Task: estimate the r2SCAN with HSE06 band edges result for a tantalum antisite on the calcium site (Ta_Ca) in calcium pyrotantalate (C2/m) (in the growth limit that most favours this defect).
Answer: charge-state +3 formation energy (EF at the VB maximum) -10.27 eV, charge-state +2 formation energy (EF at the VB maximum) -6.41 eV, charge-state +1 formation energy (EF at the VB maximum) -1.50 eV, charge-state 0 formation energy (EF at the VB maximum) 3.48 eV and charge-state -1 formation energy (EF at the VB maximum) 8.59 eV

Task: estimate the r2SCAN+rVV10 result for a neutral antimony-site vacancy (V_Sb) in wurtzite aluminium antimonide (in the antimony-rich limit).
Answer: formation enthalpy 4.0 eV

Task: estimate the r2SCAN result for the Cu1 Ir2 O6 (100) surface (P42/mnm) (outermost layer 3 O, subsurface CuIr2).
Answer: WF 6.5 eV

Q: What does HSE06 give for the chlorine–vacancy pair moving on the oxygen sublattice in rutile germanium(IV) oxide (q=+3) (remark: The guest and the vacancy have formal charges of one sign, so they may repel, and be kept together only by the definition)?
A: The migration barrier in all three dimensions is 1.84 eV and the energy at the top of the highest solute-atom jump is 0.53 eV.

Q: What does r2SCAN with HSE06 band edges give for a lead antisite on the zirconium site (Pb_Zr) in lead zirconate titanate 50/50 (P4mm)?
A: The (0/2−) CTL above the VBM is 2.04 eV and the (0/2−) CTL below the CBM is 1.43 eV.

Q: What does r2SCAN on a learned potential's paths give for diffusion of interstitial arsenic in tantalum monoarsenide (I41md) (path: the easiest)?
A: The migration energy is 1.40 eV.

Task: estimate the r2SCAN result for a random alloy of La0.5Gd1.5O3 (P-3m1).
Answer: enthalpy of formation -3.7 eV per atom

Task: estimate the r2SCAN result for a neutral nitrogen-site vacancy (V_N) in Ca2 In1 N1 (Cmcm) (in the nitrogen-rich limit).
Answer: formation energy without structural relaxation 2.56 eV

Q: What does r2SCAN give for the Ag1 Ba2 In4 Pd3 (112) surface (P-4m2) (outermost layer PdIn, subsurface Ba2PdAgIn2)?
A: The mean tensile surface stress (τ11 + τ22)/2 is 0.5 N/m.

Task: estimate the HSE06 result for N on P's site next to a vacancy of P in zinc-blende GaP (F-43m) (remark: N_P–v_P(-3) can rearrange into a lower defect; N_P–v_P can rearrange into a lower defect; shallow levels aren't counted).
Answer: most negative stable charge state -3 e

Q: What does r2SCAN+U give for the rosiaite-type manganese(II) antimonate (0001) surface (outermost layer half a layer of Mn, subsurface 3 O, from the bulk band edges)?
A: The electron affinity (EA) is 4.5 eV.

Q: What does HSE06 give for a scandium–carbon defect pair (Sc_Si–C_i) in 4H-carborundum (P63mc)?
A: The E_bind (Fermi level in the middle of the gap, isolated defects minus complex) is 1.10 eV, the E_bind (Fermi level at the conduction band minimum, isolated defects minus complex) is 0.11 eV and the E_bind (neutral defects, isolated defects minus complex) is 2.19 eV.

Q: What does r2SCAN+rVV10 on a learned potential's paths give for Al migration by the vacancy mechanism in GaAlSb2 (P-4m2) (charge: 3, path: the easiest)?
A: The migration energy is 1.71 eV.

Q: What does r2SCAN give for the cobalt digermanide (110) surface (Cmce) (outermost layer Ge, subsurface Co)?
A: The out-of-plane displacement of outer germanium atoms (positive away from the slab centre) is -0.03 angstrom.

Q: What does HSE06 give for a lanthanum–scandium defect pair (La_Hf–Sc_Hf) in hafnium(IV) oxide (Pca21) (remark: the host may rearrange around La_Hf–Sc_Hf(0))?
A: The (0/2−) CTL above the VBM is 1.32 eV and the (0/2−) CTL below the CBM is 4.76 eV.

Task: estimate the r2SCAN with HSE06 band edges result for aluminum-site terbium (Tb_Al) in ordered AlSb0.125As0.875 (F-43m) (16e site at (0.62, 0.62, 0.62), most favorable growth conditions for the defect).
Answer: charge-state 0 formation energy (EF at the VB maximum) 1.80 eV

Task: estimate the r2SCAN with HSE06 band edges result for an oxygen-site vacancy (V_O) in B1 Ge1 Li1 O4 (I-4) (remark: further charges may be stable).
Answer: emission FWHM at room temperature for electron capture in charge state +1 0.81 eV

Q: What does r2SCAN with HSE06 band edges give for a native fluorine interstitial (F_i) in caesium hexafluorohafnate (P-3m1) (in the growth limit that most favours this defect) (remark: further charges may be stable)?
A: The defect formation enthalpy with the Fermi energy at midgap is -0.16 eV.

Q: What does r2SCAN give for N migration by the vacancy mechanism in AlN (wurtzite, charge +3) (remark: not checked against measurements)?
A: The E_mig for a single NN jump of 3.07 Å is 3.07 eV.

Task: estimate the r2SCAN result for the B4 Ba1 Bi2 O10 (010) surface (P21/c) (outermost layer O (out of BaBO2), subsurface half a layer of O, O, BaBO (out of BaBO2) and B, from the bulk band edges).
Answer: ionization potential (IP) 7.0 eV

Task: estimate the HSE06 result for diffusion of interstitial molybdenum in corundum aluminum(III) oxide (q=+2, unpaired electrons: 2) (remark: 1 of the search's elastic bands or relaxations gave no result, which could hide a lower path; this method missed its lab check).
Answer: barrier height for migration in the [0 0 1] direction 3.43 eV

Q: What does r2SCAN give for the Ba1 Fe1 La2 S5 (112) surface (I4/mcm) (outermost layer half a layer of Fe2S2, subsurface S, from the bulk band edges)?
A: The electron affinity (EA) is 4.2 eV.

Q: What does r2SCAN+rVV10 with HSE06 band edges give for a native sulfur interstitial (S_i) in In2 S1 Se2 (C2/m) (in the growth limit that most favours this defect) (remark: further charges may be stable; The perfect crystal gains by a distortion that a defect or a carrier set off in another calculation, so it is probably unstable at 0 K, and these numbers are for the undistorted form)?
A: The charge-state +4 formation energy (EF at the VB maximum) is -0.43 eV, the charge-state +2 formation energy (EF at the VB maximum) is -0.53 eV, the charge-state 0 formation energy (EF at the VB maximum) is 0.22 eV and the charge-state -2 formation energy (EF at the VB maximum) is 4.23 eV.

Q: What does r2SCAN give for the (110) surface of NaEuAsS4 (Ama2) (ending in S over S and S)?
A: The surface energy is 0.3 J m-2.

Task: estimate the HSE06 result for a native nitrogen interstitial (N_i) in N3 Nb1 Sr2 (C2/c) (remark: further charges may be stable).
Answer: (3+/+) CTL above the VBM 0.40 eV, (3+/+) CTL below the CBM 2.96 eV, (+/0) CTL above the VBM 1.06 eV, (+/0) CTL below the CBM 2.30 eV, (0/−) CTL above the VBM 2.27 eV and (0/−) CTL below the CBM 1.09 eV

Q: What does r2SCAN+rVV10 give for the Al1 Ga1 Se3 (010) surface (Cc) (outermost layer AlSe2, subsurface Ga2Se2)?
A: The out-of-plane displacement of outer aluminum atoms (positive away from the slab centre) is -0.45 angstrom.

Q: What does r2SCAN with HSE06 band edges give for In on Cd's site in MgCdO2 (Cm) (site 2a at 0.51 0 0.51)?
A: The (+/0) CTL above the VBM is 2.36 eV and the (+/0) CTL below the CBM is 0.06 eV.

Task: estimate the r2SCAN result for the Bi2 Ge2 O7 (110) surface (C2/m) (outermost layer O, subsurface O and Bi, from the bulk band edges).
Answer: electron affinity (EA) 4.0 eV

Q: What does r2SCAN give for the Ga4 Ni1 Tm1 (010) surface (Cmcm) (outermost layer half a layer of Ga, subsurface Ga)?
A: The surface energy is 1.2 J m-2.

Task: estimate the r2SCAN result for the Al1 Fe1 Ru2 (111) surface (Fm-3m) (outermost layer half a layer of Ru, subsurface Al and, on the other side, outermost layer half a layer of Ru, subsurface Fe).
Answer: mean surface excess energy per unit area 3.00 J m-2 and mean direction-averaged surface stress (tensile positive) 1.8 N/m

Q: What does r2SCAN give for the trimolybdenum phosphide (110) surface (I-42m) (outermost layer Mo, subsurface 2 Mo)?
A: The mean tensile surface stress (τ11 + τ22)/2 is 0.2 N/m.

Q: What does r2SCAN give for the C1 Cr1 Ge1 Mn2 (001) surface (I4/mcm) (outermost layer C, subsurface 2 Mn)?
A: The WF is 4.5 eV.